Computed values

Formula; Symmetry; Case; Functional; Remark; Result
RuSn2; I4/mcm, No. 140; -; PBEsol+DMFT; -; "largest lasting moment of a d shell in the paramagnet 0.117 μB; largest instantaneous moment of a d shell 1.451 μB"
B2O9S2; -; neutral O vacancy defect (Vac_O) (site 5 of 5) in a sheet, 52-atom simulation cell, with respect to the elemental phases; DFT (PBEsol); -; formation energy 1.89 eV
SnTiZr; I4/mmm, No. 139; (100) surface, 4.0 Å thick film; HSE06 hybrid DFT; doubtful; magnetic moment 0.49 μB per atom
Bi3Se2TeY6; C2/m, No. 12; (010) surface, 19.2 Å thick film; r2SCAN+SOC; -; computed band gap 0.00 eV
Ru3Ni; P-6m2; -; optB86b-vdW; -; density of states within about 0.4 eV of the Fermi level 1.047 states/eV per atom
O7Ti2V2; C2/m, No. 12; (010) surface, 8.6 Å thick film; r2SCAN+D3(BJ)-ATM; -; work function 4.75 eV
Cd2Mn3O8; C2/m, No. 12; -; HSE06 hybrid DFT; not the ground state; magnetic moment 0.69 μB per atom
Cu2GeSe4Sr; Ama2, No. 40; In atom occupying a Ge lattice site (In_Ge), 16.7% In doping; r2SCAN meta-GGA; -; "lattice constant a 10.74 Å; lattice constant b 10.88 Å; lattice constant c 6.614 Å; mean distance from the doped site to its 4 nearest neighbours 2.565 Å; change in volume per atom 0.979 %"
Co3Al4; R-3m; -; WC; doubtful: it includes the strain energy of another functional's geometry; formation energy -0.50 eV per atom
Co5BSi2; I4/mcm; (101) surface, 5.8 Å film; DFT (PBEsol); -; "density of states within about 0.2 eV of the Fermi level 1.022 states/eV per atom; spin polarisation near the Fermi level -43.90 %; largest spin moment on one atom 1.027 μB"
RhPtPd6; P4/mmm; neutral Rh vacancy, 32-atom cell; r2SCAN meta-GGA; -; "mean outward shift of the defect site's first shell of neighbours -0.025 Å; largest shift of a host atom 0.032 Å"
CoNbRhV5; Pmm2, No. 25; -; PET-OMat-S (machine-learned potential); -; formation energy -0.19 eV per atom
L10 NiCu; P4/mmm; Pd substituting for Ni, 1 in 16; r2SCAN meta-GGA; -; density of states within about 0.4 eV of the Fermi level 1.387 states/eV per atom
LiAlTe2 (lithium aluminum telluride); I-42d, No. 122; (110) surface, 20.2 Å thick film; DFT-LDA; -; electron affinity 3.75 eV
In5Ga2As7; P1; neutral Ga vacancy (site 2 of 2), 28-atom cell; r2SCAN meta-GGA; -; "mean outward shift of the defect site's first shell of neighbours -0.182 Å; largest shift of a host atom 0.354 Å"
Ge3Sb2Se3Te3; P1, No. 1; neutral Te vacancy defect (Vac_Te) (next to 6 Sb), 33-atom simulation cell, with respect to the elemental phases; HSE06 hybrid DFT; doubtful: it includes the strain energy of another functional's geometry; formation energy 1.44 eV
Cu2LaP2; I4/mmm, No. 139; (100) surface, 11.6 Å thick film; HISS; -; density of states within about 0.2 eV of the Fermi level 0.186 states/eV per atom
Co4Pt3; I4/mmm, No. 139; -; r2SCAN meta-GGA; -; volume 12.9 Å³ per atom
BaCuZn2; R-3m, No. 166; neutral Cu self-interstitial (Cu_i), supercell size: 32 atoms; DFT (PBEsol); -; density of states within about 0.4 eV of the Fermi level 0.572 states/eV per atom
Ga3Pt4SbSr2; P-4m2, No. 115; -; DFT (PBEsol); -; density of states within about 0.4 eV of the Fermi level 0.425 states/eV per atom
BeHg2Te3; P3m1, No. 156; -; r2SCAN meta-GGA; -; "lattice constant a 4.424 Å; lattice constant c 22.03 Å"
LiNa2Rh3S6; R-3, No. 148; -; PET-OMat-S (machine-learned potential); -; bulk modulus 68 GPa
Ag7Pt5; Pm, No. 6; neutral Pt vacancy defect (Vac_Pt) (site 1 of 5), supercell size: 36 atoms; r2SCAN+SOC; -; density of states within about 0.4 eV of the Fermi level 0.471 states/eV per atom
tetragonal scheelite BiVO4; I41/a; Zn substituting for Bi, 1 in 4; vdW-DF-C09; -; substitution energy 2.22 eV
In2PdZr; P4/mmm, No. 123; (110) surface, 9.1 Å thick film; HSE06 hybrid DFT; -; computed band gap 0.00 eV
C2CoPu; Amm2, No. 38; (010) surface, 4.5 Å thick film; PET-OMat-S (machine-learned potential); -; surface energy 2.19 J/m²
Cd3S3Te4Zn4; R3m, No. 160; Bi atom occupying a S lattice site (Bi_S) (site 2 of 3), 1 out of 9; r2SCAN meta-GGA; -; "lattice constant a 4.241 Å; lattice constant c 74.41 Å; mean distance from the doped site to its 4 nearest neighbours 2.802 Å; change in volume per atom 1.597 %"
Ba3Sr4; I4/mmm, No. 139; K atom occupying a Sr lattice site (K_Sr) (next to 6 Ba and 8 Sr), 1 out of 20; r2SCAN+SOC; -; density of states within about 0.4 eV of the Fermi level 1.411 states/eV per atom
PtSnU; P-62m, No. 189; -; HSE06 hybrid DFT; -; magnetic moment 1.04 μB per atom
Ag4AlZn5; P4/mmm, No. 123; (110) surface, 3.9 Å thick film; HSE06 hybrid DFT; -; work function 4.27 eV
Al2CoFe4; R-3m, No. 166; Pb atom occupying an Al lattice site (Pb_Al), 1 out of 8; DFT (PBEsol); -; "density of states within about 0.4 eV of the Fermi level 0.883 states/eV per atom; spin polarisation near the Fermi level 3.76 %; net spin moment of the cell 32.23 μB; largest spin moment on one atom 2.221 μB"
Cs2H6NaSc; -; (110) thin film, about 9 Å thick, with iodine in place of the outermost hydrogen; optB88-vdW; -; computed band gap 0.00 eV